Compound, Symmetry, Case, experimental value, Method, Remark, Result
BrHORb2, P2_1/m, -, -, DFT (r2SCAN), -, computed Eg (direct) 4.069 eV
Cu2PtRh, Cmmm, -, -, PET-OMat-S (machine-learned potential), -, lowest zone-center optical phonon frequency (negative if imaginary) 14.08 cm⁻¹
Al4As2GaP3, R3m, -, -, DFT (PBEsol), -, lowest zone-center optical phonon frequency (negative if imaginary) 53.14 cm⁻¹
C6Si5W, P3m1, -, -, DFT (PBEsol), -, atomic volume 10.7 Å³/atom
BFe, Cmcm, -, -, PET-OMat-S (machine-learned potential), without LO-TO splitting, highest phonon wavenumber at q = 0 (without LO–TO splitting) 736 cm⁻¹
AgIn, Amm2, -, -, PBEsol+D3(BJ), -, computed band gap 0.00 eV
ZnZrN2, I-42d, -, -, DFT (PBEsol), -, computed band gap 1.86 eV
Cu2GePd3, Cmmm, -1% uniaxial deformation along [010], -, hybrid DFT (HSE06), -, lowest zone-center optical phonon frequency (negative if imaginary) 89.21 cm⁻¹
IrPt4, I4/m, -1% uniaxial deformation along [110], -, DFT (PBEsol), -, lowest zone-center optical phonon frequency (negative if imaginary) 105.5 cm⁻¹
PtTe2, P-3m1, +0.5% uniaxial deformation along [11-20], "unstrained PtTe2 (Cd(OH)2 type, P-3m1): a = 4.026, c = 5.221 Å (293 K, X-ray powder diffraction); unstrained PtTe2 (CdI2 type, P-3m1): density = 9.8 g/cm³ (single crystal, slightly Pt-deficient, trace S, hydrostatic weighing)", DFT (r2SCAN), -, a 4.047 Å; c-axis lattice parameter 5.498 Å; mass per unit volume 9.559 g/cm³; ⟨dNN⟩ 2.705 Å; shortest Pt nearest-neighbour distance 2.705 Å; longest Pt–neighbour distance in the first coordination sphere 2.710 Å
AlIn2N4Sc, Amm2, -, -, DFT (PBEsol), -, static relative permittivity 11.8
Al3PtTiW, Amm2, -, -, HLE17, -, N(E) within ~0.2 eV of EF 0.391 states/eV per atom
Cu2GaRh, P4/mmm, +3% uniaxial deformation along [110], -, r2SCAN+SOC, -, N(E) within ~0.2 eV of EF 0.232 states/eV per atom; avg. Fermi velocity vF 6.567 10⁵ m/s; strain energy per atom 7.908 meV atom⁻¹; stress along the uniaxial loading direction (positive for tension) 6.441 GPa
C6NbTiW4, P-6m2, -, -, rMS-RPBEl, doubtful: it includes the strain energy of another functional's geometry, formation energy per atom -0.15 eV per atom
chalcopyrite As2SnZn, -, -, -, DFT (PBEsol), -, lowest zone-center optical phonon frequency (negative if imaginary) 59.17 cm⁻¹
Cd2ZnS2Te, P3m1, -, -, DFT (r2SCAN), -, lowest zone-center optical phonon frequency (negative if imaginary) 31.71 cm⁻¹
Ni3Zn, Pm-3m, -, -, PBEsol+SOC, -, N(E) within ~0.2 eV of EF 1.099 states/eV per atom; max. atomic spin moment ms 0.421 μ_B; maximum magnitude of the site-projected orbital moment 0.039 μ_B
Al4P3As, P-4m2, +0.8% uniaxial strain along [100], -, DFT (PBEsol), without LO-TO splitting, highest phonon wavenumber at q = 0 (without LO–TO splitting) 454 cm⁻¹
MgO6Zn5, P-3m1, -, -, MACE-MPA-0 (machine-learned potential), -, Voigt–Reuss–Hill shear modulus 69.30 GPa; Hill-averaged Young's modulus 183.7 GPa; stiffness matrix element C11 285.7 GPa; stiffness matrix element C12 127.8 GPa; stiffness matrix element C13 113.2 GPa; stiffness matrix element C33 299.6 GPa
In2PAs, P21/m, -, -, DFT (PBEsol), without LO-TO splitting, highest phonon wavenumber at q = 0 (without LO–TO splitting) 357 cm⁻¹
Mg6Al2N, Fm-3m, -, -, DFT (r2SCAN), -, mass per unit volume 2.185 g/cm³; ⟨dNN⟩ 2.336 Å; a 8.663 Å; mean bond length between the Al site and its 12 nearest neighbours 3.063 Å
Ta3NbSe8, R3m, -, -, vdW-DF3-opt2, doubtful: the cell and its end members may not have kept one structure, ΔH_mix relative to TaSe2 (R3m) and NbSe2 (R3m) -1.775 meV atom⁻¹
S8SnVWZr, P-1, -, -, hybrid DFT (HSE06), -, Debye temperature from elastic constants 305.9 K
In2AlAs3, P-3m1, -, -, DFT (r2SCAN), -, "Drude ħω_p (rms average over x, y and z) 5.588 eV; basal-plane Drude plasma energy ħω_p 5.509 eV; c-axis Drude plasma frequency 5.742 eV; ρ × λ (directional average) 12.18 10⁻¹⁶ Ω m²; in-plane ρ0 × λ (⊥ c) 12.66 10⁻¹⁶ Ω m²; c-axis resistivity scaling figure of merit (ρ0λ) 11.32 10⁻¹⁶ Ω m²"